Computed values

Compound  Space group  Functional  Result
rhombohedral FeBi2ScO6  #146  DFT-PBE  volume 13.7 Å³ per atom
W3Mo5N8  Cm  DFT (r2SCAN)  lattice constant a 9.991 Å; lattice constant b 5.753 Å; lattice constant c 5.660 Å; density 11.67 g/cm³; mean distance to the nearest neighbour 2.155 Å; β of the conventional cell 90.05 °